Calculated properties

SnSi4C5 (space group P3m1), Bi substituting for Sn, 1 in 4 / SevenNet-l3i5 (machine-learned potential) / substitution energy E_sub 2.04 eV
rutile IrO2, point defect P_{O}, 1 in 16 / DFT-PBE / substitution energy E_sub 2.15 eV
monoclinic AgGaSeTe(010) (space group #8), 7.9 Å film / DFT (LDA) / computed band gap 0.00 eV
rhombohedral Ga3AlPAs3 (space group #160) / DFT (LDA) (remark: doubtful: it includes the strain energy of another functional's geometry) / formation enthalpy -0.39 eV atom⁻¹
monoclinic Ge4STe3 (space group #6), point defect As_{Te} (site 2 of 3), 16.7% As / DFT-r2SCAN / computed energy gap between occupied and unoccupied states 0.000 eV
monoclinic CsRb3As4O8 (space group #6) / DFT-r2SCAN / theoretical density 4.122 g cm⁻³ / mean distance to the closest neighbouring atom 2.034 Å / lattice constant a 7.532 Å / cell parameter along the b axis 5.521 Å / c 7.919 Å / conventional unit cell angle β 91.87 degrees
monoclinic Sb4Se3Te3(010) (space group #12), 8.3 Å film / DFT-PBEsol / ionization potential (IP) 4.82 eV
hexagonal LaYAl6 (space group #187) / DFT-PBEsol / lattice constant a 6.429 Å / c 4.566 Å / theoretical density 3.960 g cm⁻³ / mean distance to the closest neighbouring atom 2.847 Å / shortest interatomic contact 2.732 Å
rhombohedral Al7AsSb6 (space group #160) / PET-OMAD-S (machine-learned potential) / second-order elastic constant C44 26.03 GPa / Poisson's ratio (Voigt–Reuss–Hill average) 0.264 / Vickers hardness (empirical model) 4.449 GPa
orthorhombic ZrTaW2Si8 (space group #21) / PET-OMAD-S (machine-learned potential) / atomic volume 14.2 A^3/atom
monoclinic Ni8GeSi7 (space group #8) / DFT-r2SCAN / DOS near EF (about ±0.4 eV) 0.273 states/eV per atom
In4GaBi5 (space group I-4m2), (100) surface, 9.6 Å film / PET-OMat-S (machine-learned potential) / surface energy 0.25 J m-2